Al(CH3)2Cl* → Al(CH3)2* + Cl* on RuAl(100), Al-terminated, 1.9 PF3 nm⁻² precoverage, supercell area of 1.07 nm² | rev-vdW-DF2 | transition-state Al–Cl bond length for the bond being broken 3.50 Å | TS imaginary mode frequency with a frozen slab (absolute value) 38 cm⁻¹ | net Bader charge of the adsorbate at the transition state -0.34 e | ΔE_ZPE‡ for the forward reaction -0.02 eV
adsorbed Al(CH3)2Cl → adsorbed Al(CH3)2 + adsorbed Cl on Al/Ni-terminated NiAl(110) bearing 3.0 Me-amd ligands per nm², 1.64 nm² cell, Me-amd: N,N'-dimethylacetamidinate | rev-vdW-DF2 | transition-state Al–Cl bond length for the bond being broken 2.54 Å | TS imaginary mode frequency with a frozen slab (absolute value) 37 cm⁻¹ | net Bader charge of the adsorbate at the transition state -0.33 e | ΔE_ZPE‡ for the forward reaction 0.02 eV
AlBrCl* → AlBr* + Cl* over the clean Al-terminated D023-ZrAl3(110) surface | rev-vdW-DF2 | transition-state Al–Cl bond length for the bond being broken 3.11 Å | TS imaginary mode frequency with a frozen slab (absolute value) 75 cm⁻¹ | net Bader charge of the adsorbate at the transition state -0.97 e | ΔE_ZPE‡ for the forward reaction -0.01 eV